Computed values

NaAgLuF5 in C2221 by r2SCAN → calculated band gap 3.01 eV